When the reaction AlH3(N(CH3)3)* → AlH3* + N(CH3)3* on Al/Sc-terminated Al3Sc(111) precovered with 2.5 (MeCp) per nm² (cell cross-section 2.03 nm^2) is calculated with harmonic transition-state theory on r2SCAN+rVV10//rev-vdW-DF2 (remark: the same calculation in rev-vdW-DF2 missed its lab check on clean surfaces' barriers; the surface itself rearranges; the layer rearranges into a higher form than its reference, and a lower one may exist; may include a further rebuilding of the surface; may be too fast, as any rise to the separated fragments isn't counted), the log10 of the reaction probability per collision from the gas (300 °C, if the layer doesn't block it) is -1.6.
We ran finite-field PBEsol on those unreacted O-H bonds that were held in place (8 per cell) around the step O-H* + SiMe3(NMe2) → O-SiMe3* + HNMe2 on hydroxylated MgO(111) with 13.1 bridging OH groups per nm² (supercell cross-section 0.9 nm²) (remark: not checked against measurements; the product may have lower forms; each bond is taken as a local mode) and found that its summed infrared intensity of their stretches (after the step, field normal to the surface) is 16 km/mol.
When an As vacancy near the interface of pseudomorphic In0.5Ga0.5As on InP(001) (In0.5Ga0.5As side of interface 1, d = 3.7 Å, NN = 2 Ga + 2 In) is calculated with HISS (remark: one site in one model; one charge is only metastable; not converged with the cell's size; the same calculation in HSE06 missed its lab check), the transition level above valence band of In0.5Ga0.5As (+1/-1) is 0.97 eV, the transition level above valence band of In0.5Ga0.5As (0/-1) is 0.94 eV and the transition level above valence band of In0.5Ga0.5As (-1/-2) is 1.44 eV.
We ran DD-PBE0 on HSE06 geometries on a calcium substitutional on zirconium adjacent to a fluorine substitutional on oxygen in monoclinic zirconia (P2_1/c) (charge 0, spin 1/2, on the O site with 3 Zr at a mean 2.09 Å, about C1 symmetry, nucleus: Zr with 7 O at 1.99 to 2.35 Å, 2.14 Å from the atom with the most spin) (remark: this charge is never the stable one; the isotropic part is numerically unsure by about 3 MHz; the isotropic part lacks core polarization) and found that its isotropic ⁹¹Zr hyperfine coupling a is 13.0 MHz.
When an iron substitutional on oxygen in iridium oxide (IrO2) (P4_2/mnm) (Δμi ≤ 0 and vacancy E_f ≥ 0 as the only bounds on the rich limits, no limits from other compounds) is calculated with PBEsol on r2SCAN geometries (remark: not checked against measurements), the solution energy (Ir-rich, Fe from bulk Fe) is 3.38 eV and the solution energy (O-rich, Fe from bulk Fe) is 4.71 eV.
When the reaction N2H4* → 2 NH2* on Ir(211) precovered with 1.8 CH2CHCH2 per nm² (1.09 nm² cell) is calculated with harmonic transition-state theory on RPBE//rev-vdW-DF2 (remark: any barrier to entering the layer is left out), the log10 of the reaction probability per collision from the gas (300 °C, if the layer doesn't block it) is -0.4.
We ran r2SCAN + one-dimensional multiphonon theory with HSE06 coupling on a nitrogen substitutional on oxygen adjacent to a tin substitutional on gallium in IGZO (InGaZnO4) (P2/m) (ordered cation arrangement, at the O site with 2 Ga and 2 Zn nearest neighbours, mean distance 2.03 Å, net magnetization 1 μB in charge state +1 and 0 μB in charge state 0, metastable structure in charge state 0) (remark: other routes probably dominate; depends on where the coupling is taken; such values missed their lab check badly, and real capture can be far faster) and found that its direct multiphonon capture cross-section at 300 K (electron capture at charge +1) is 8.4e-15 cm².
We ran HSE06 ΔSCF on r2SCAN geometries on antisite boron on the nitrogen sublattice adjacent to a hydrogen interstitial in h-boron nitride (P6_3/mmc) (at the measured lattice, charge -1, atom: B with 1 H at 1.21 Å and 3 B at 1.56 to 1.60 Å, part of the defect) (remark: such values missed their lab check, which had only other elements) and found that its core-level B 1s binding-energy shift (relative to the perfect crystal) is -7.10 eV.
When the reaction O-AlMe(OiPr)* + H2 → O-AlH(OiPr)* + CH4 (co-reactant's ligand exchange; following O-H* + AlMe2(OiPr) → O-AlMe(OiPr)* + CH4; the grafted Al is bonded to one O and one OH of the surface) on α-cristobalite SiO2(101) with 4.9 single silanols per nm² (1.63 nm² cell) is calculated with HSE06-D3(BJ)//r2SCAN+rVV10 (remark: not checked against measurements), the adsorption energy before reaction (negative if bound) is -0.08 eV, the reaction energy (from the separated reactants to the separated products) is -0.21 eV, the reaction energy (from the separated reactants to the adsorbed products, before desorption) is -0.40 eV and the desorption energy of the gaseous product is 0.19 eV.
When adsorbed CH3NC(CH3)NCH2 on the Al/Cu-terminated (001) facet of the η2 phase of CuAl (lattice parameters a > c > b) is calculated with optB88-vdW//rev-vdW-DF2 (remark: the same calculation in rev-vdW-DF2 missed its lab check), the adsorption energy (negative if bound) is -3.78 eV and the formation energy (against CH4(g), NH3(g) and H2(g)) is 2.25 eV.
When an O vacancy (charge +2; 3.5 Å into the amorphous HfO2 from the SiO2/HfO2 interface nearest the channel's upper face; nearest its centre are O at 0.3 Å, Hf at 2.1 Å and Hf at 2.2 Å) in a stack of HfO2/SiO2 on Si(001) is calculated with PBEsol on HSE06 geometries (remark: atoms' shifts narrowly missed their lab check; one small model of the interface; atoms move off their sites; the defect has rebonded away from its first site), the initial-state Hf 4f binding-energy shift caused by the defect (one atom 3.3 Å from the defect's centre) is 0.17 eV, the initial-state O 1s binding-energy shift caused by the defect (one atom 3.4 Å from the defect's centre) is 0.06 eV, the initial-state O 1s binding-energy shift caused by the defect (one atom 3.5 Å from the defect's centre) is 1.07 eV, the initial-state O 1s binding-energy shift caused by the defect (one atom 3.6 Å from the defect's centre) is 0.41 eV and the initial-state Hf 4f binding-energy shift caused by the defect (one atom 3.7 Å from the defect's centre) is 0.02 eV.
When Al(N(CH3)2)3F adsorbed on Al/Ru-terminated RuAl(110) is calculated with RPBE//rev-vdW-DF2 (remark: the same calculation in rev-vdW-DF2 missed its lab check), the formation energy (against Al(s), CH4(g), NH3(g), HF(g) and H2(g)) is 5.06 eV.
We ran B3LYP-D4/C-PCM with no outer waters on the [WO(C7H4O3)(OH)2(H2O)] species in an aqueous medium (distorted octahedral, singlet, ligand bound by 1 carboxyl O and 1 phenolic O; ligand, in any protonation state: salicylate) and found that its bond length from W to the ligand's phenolic O is 1.935 Å, its bond length from W to the ligand's carboxyl O is 2.009 Å, its bond length from W to oxo is 1.713 Å, its bond length from W to hydroxide is 1.898 Å and its bond length from W to water is 2.373 Å.
When Ir in place of one Ni atom 4.0 Å below the ferromagnetic Ni(111) surface is calculated with rev-vdW-DF2, the height of Ir above the clean surface's top atoms is -3.98 Å, the displacement of Ir from the lattice site is 0.03 Å, the distance from Ir to the nearest Ni is 2.49 Å, the Bader charge of Ir is -0.39 e, the change in the slab's magnetic moment is -0.1 μB and the largest displacement of a host atom is 0.07 Å.
We ran optB88-vdW on rev-vdW-DF2 geometries on an ordered monolayer of the carboxylic acid C7HF5O2 (R-COOH → RCOO* + ½ H2, R = pentafluorophenyl) on pristine Al(111) (packing density 3.63 molecules/nm², 2 per supercell) (remark: not checked against measurements; a thicker slab binds a little more weakly) and found that its reaction energy per molecule (from the uncoated surface and the gas, negative if favourable) is -2.59 eV.
When an N atom (in C11H24HfN3; bonded to 2 C and Hf; accepting an H bond from O) of reacted HfCp(NMe2)3 (turned into C11H24HfN3 (with H from the slab, on Hf and O)) on hydroxylated monoclinic HfO2 (001) facet with 7.6 μ-OH groups per nm² (adsorbed at an areal density of 0.95/nm²) is calculated with PBEsol ΔSCF on r2SCAN+rVV10 geometries (remark: its lab check passed, but had no case like this; other products may be lower), the core-level N 1s binding energy (from the vacuum level of the adsorbate-free surface, calibrated to one measured line) is 403.51 eV.